DFT results

Calculations on the decomposition of adsorbed Al(CH3)2Cl to adsorbed Al(CH3)2 and adsorbed Cl on aluminum-terminated θ-CuAl2(001) with 10.9 preadsorbed nitrogen atoms per square nanometer (slab cell with a surface area of 1.46 nm²) with harmonic transition-state theory on optB88-vdW//rev-vdW-DF2 (remark: the same calculation in rev-vdW-DF2 missed its lab check on clean surfaces' barriers; the surface itself rearranges; may include a further rebuilding of the surface) yield a log₁₀ of the forward rate constant k_f (s⁻¹) at 200 °C of 4.3, a log₁₀ of the forward rate constant k_f (s⁻¹) at 300 °C of 5.9, a log₁₀ of the forward rate constant k_f (s⁻¹) at 400 °C of 7.0 and a common logarithm of the rate constant of the back reaction in s⁻¹ per site, at 300 °C and unit coverages of 12.8.